First-principles data

formula  system  functional  remark  result
amorphous InGaZnO4 of low density (5.24 g/cm³)  In atom (neighbours O at 2.02, 2.07, 2.11, 2.13 and 2.39 Å; nearest metal Ga at 3.01 Å; 4.32 Å from the defect) at an O vacancy (charge +1; the missing O was bonded to 1 In, 1 Ga and 1 Zn; nearest metals Ga at 1.7 Å, In at 2.2 Å, Zn at 3.0 Å, Zn at 3.4 Å and Zn at 3.8 Å)  LAK on r2SCAN geometries  a learned potential made the glass; this form is never the stable one in HSE06  s-orbital spin population in the atom's PAW sphere 0.001 electrons; p-electron spin moment of the atom within its PAW sphere 0.000 electrons; local d spin magnetization in the PAW sphere 0.000 electrons
hydroxylated α-cristobalite SiO₂(101) (single silanols, 4.9 OH/nm²)  band of the Si-O stretch of OH bonded to Si (mixed with the bend of OH bonded to Si; motion of the slab's own bonds; 4 modes per cell) at the reacting site before the step O-H* + SiH2I2 → O-SiH2I* + HI, cell area 1.6 nm²  rev-vdW-DF2  such values missed their lab check in r2SCAN+rVV10  harmonic band position averaged over modes with intensities as weights 893 cm⁻¹